Computed values

compound; symmetry; system; theory; ionization potential [eV]; lab value
AcVO4; Cmce; (010) surface; r2SCAN; 7.3; -
orthorhombic Li3Nb2VO6; Cmcm, #63; (001)-oriented surface; r2SCAN; 1.5; -
rhombohedral HgCd3Ta4O14; R-3m, #166; (11-20)-oriented surface; r2SCAN; 6.5; -
monoclinic AgTaO3; C2/m, #12; (001)-oriented surface; r2SCAN; 5.8; -
monoclinic RbLiBa2Hg2Se2S2F2; C2/m, #12; (010)-oriented surface; r²SCAN+rVV10; 3.1; -
TlSrPb2SnV3O12; P-1; (001) surface; r2SCAN; 6.5; -
orthorhombic SnO2; Pbcn, #60; (110)-oriented surface; r²SCAN+rVV10; 7.3; SnO2 (P42/mnm): ionisation energy = 7.9 eV
tetragonal MgSO4; I-4, #82; (100)-oriented surface; r2SCAN; 8.6; -
hexagonal MoTe2; P-62c, #190; (0001)-oriented surface; r²SCAN+D4; 5.0; MoTe2 (P63/mmc): ionisation energy = 4.9 eV ((0001) face, photoemission)
1T-SnSe2; P-3m1, #164; (0001)-oriented surface; r²SCAN+rVV10; 6.3; -
rhombohedral TlCrGeSeS3; R-3, #148; (001)-oriented surface; r2SCAN; 5.1; -
La3Al5O12; Ia-3d; (110) surface; r2SCAN; 6.1; -
orthorhombic Zn2SnSiN4; Pmn21, #31; (010)-oriented surface; r²SCAN+rVV10; 5.4; -
orthorhombic LiInSiO4; Pnma, #62; (101)-oriented surface; r2SCAN; 6.1; -
monoclinic BeGaAlGeN4; Pc, #7; (010)-oriented surface; r2SCAN; 6.0; -
rhombohedral MgAlSbSe; R3m, #160; (11-20)-oriented surface; r²SCAN+rVV10; 5.3; -
trigonal RbCu3Te2; P-3m1, #164; (0001)-oriented surface; r2SCAN; 3.0; -
KCuHfS3; Cmcm; (010) surface; r2SCAN; 2.0; -
monoclinic WMoO6; P21, #4; (001)-oriented surface; r²SCAN+U+rVV10; 8.1; -
monoclinic PbTi3O7; C2/c, #15; (10-1)-oriented surface; r2SCAN; 7.0; -
monoclinic NaLi3TiTeSe3; P21, #4; (100)-oriented surface; r²SCAN+rVV10; 5.8; -
Ag2InAlO4; P-3m1; (10-10) surface; r2SCAN; 5.5; -
orthorhombic WO2F2; Cmcm, #63; (001)-oriented surface; r²SCAN+rVV10; 9.1; -
rhombohedral Al4C3; -; (0001)-oriented surface; r2SCAN; 4.1; -
tetragonal MgS; P4/m, #83; (001)-oriented surface; r2SCAN; 5.8; -
tetragonal Mg2SnP2Te; I-4m2, #119; (116)-oriented surface; r²SCAN+rVV10; 5.7; -
orthorhombic AuTaO2F2; Cmmm, #65; (010)-oriented surface; r2SCAN; 6.8; -
monoclinic HfSe2Cl2; C2/m, #12; (001)-oriented surface; r²SCAN+rVV10; 6.0; -
monoclinic KTeO3F; P21/c, #14; (001)-oriented surface; r²SCAN+rVV10; 6.6; -
tetragonal CuInTiS4; P4122, #91; (110)-oriented surface; r²SCAN+rVV10; 5.7; -
tetragonal Zn2SiSe4; I-42m, #121; (101)-oriented surface; r2SCAN; 6.0; -
orthorhombic Ag2CdO(CO3); Pmma, #51; (201)-oriented surface; r²SCAN+rVV10; 5.6; -